DFT results

Q: What does PBE+U give for Y2V2O7 (Fd-3m)?
A: The net spin moment is 0.18 Bohr magnetons per atom.

Task: estimate the rSCAN result for Sc$_{2}$O$_{2}$S (#194) (+1% uniaxial strain parallel to [1$\bar{1}$00]).
Answer: average electron effective mass 0.79 mₑ

Q: What does BKS (force field) give for α-quartz SiO$_{2}$?
A: The incompressibility is 41 GPa.
In the lab, it shows a bulk modulus of 37.7 GPa (alpha-quartz, single crystal, 298 K, adiabatic, ultrasonic interferometry).

Q: What does PET-OMat-S (machine-learned potential) give for Ni3AgCu2Sn2 (Cmmm) (+0.8% biaxial strain in the (100) plane)?
A: The energy relative to the unstrained structure is 0.646 meV per atom and the mean biaxial stress (tension positive) is 0.893 GPa.

Task: estimate the DFT-PBEsol result for Mg$_{2}$Cd$_{2}$Te$_{3}$Se (#5).
Answer: average electron effective mass 0.13 mₑ

Q: What does DFT-PBE give for IrSi (#198)?
A: The density ρ is 13.48 g/cm³, the average distance from each atom to its closest neighbor is 2.486 Å, the cell parameter a is 4.770 Å and the mean Ir-site bond distance (CN = 13) is 2.748 Å.
When IrSi (Pnma) is measured, the density is 13.065 g/cm³ (X-ray).

Q: What does DFT-PBEsol give for LaVO$_{2}$S (#123) (at 8 GPa) (remark: doubtful)?
A: The net spin moment is 0.08 Bohr magnetons per atom.

Task: estimate the MACE-MPA-0 (machine-learned potential) result for KLiNb$_{2}$Se$_{6}$ (#155).
Answer: average volume per atom 25.1 Å³/atom

Q: What does DFT-PBEsol give for Sr$_{2}$MgWO$_{6}$ (#87)?
A: The average volume per atom is 12.3 Å³/atom.

Task: estimate the DFT-PBE result for β-LiAlH$_{4}$ (+1% uniaxial strain parallel to [001]).
Answer: average electron effective mass 0.48 mₑ

Q: What does MACE-MPA-0 (machine-learned potential) give for BiLuO$_{3}$ (#156)?
A: The C$_{44}$ is 53.64 GPa, the polycrystalline Poisson's ratio ν (Hill average) is 0.430, the isotropic aggregate V$_{P}$ is 4.117 km/s, the transverse elastic wave velocity in the polycrystal is 1.444 km/s and the Θ$_{D}$ (elastic) is 202.1 K.

Q: What does PET-MAD-S 1.6 (machine-learned potential) give for Ti$_{2}$CN (#123)?
A: The min. optical phonon freq. at Γ (imag. as negative) is 250.4 cm-1.